Formula	Case	Method	Remark	Interlayer spacing (between the lower Rh and the Mo) [Å]	Shortest Rh-Mo distance (between the lower Rh and the Mo) [Å]
structure with 4 atomic layers of bcc molybdenum (110) sandwiched between fcc rhodium (111) leads	listed from the bottom up, matched at 6:5:6 surface cells, strained by up to 3%, each crystal's close-packed rows turned from the last one's by 19° then 19°, the two leads twinned	DFT-r2SCAN	an idealized interface; a lower structure may exist	2.24	2.42